| formula | symmetry | case | functional | remark | result |
|---|---|---|---|---|---|
| SnSSe | R3m | - | r2SCAN+D3(BJ) | - | density 5.323 g/cm³; mean distance to the nearest neighbour 2.674 Å; lattice constant a 3.671 Å; lattice constant c 18.43 Å; mean distance from the Sn site to its 6 nearest neighbours 2.688 Å |
| Si2GeO6 | C222 | +2% biaxial strain in the (001) plane, other dimensions held | rigid-ion Morse (force field) | - | energy relative to the unstrained cell 9.720 meV/atom; mean in-plane stress, positive in tension 5.064 GPa |
| ordered Hf0.5Zr0.5Se3 | - | isolated sheet, +1% in-plane biaxial strain | PBE | doubtful | ionization energy 5.18 eV |
| Zr2TiGe | R-3m | - | PBE | not the ground state | volume 19.2 Å³/atom |
| SnZnLa | Ima2 | - | AM05 | - | density of states within about 0.2 eV of the Fermi level 0.550 states/eV per atom |
| AlScY6N8 | P2/m | uniaxial strain ∥ [100]: +1.5%, transverse dimensions constant | LDA | doubtful: the gap is so narrow that the bands may be crossed or inverted | calculated smallest direct gap 0.074 eV |
| CuMgF4 | Cmmm | - | revTPSS | - | density of states within about 0.2 eV of the Fermi level 0.500 states/eV per atom; spin polarisation near the Fermi level -100 %; largest spin moment on one atom 0.769 μB |
| WTaCN | Pmm2 | +1% isotropic strain within the (001) plane | TPSS | - | density of states within about 0.2 eV of the Fermi level 0.073 states/eV per atom |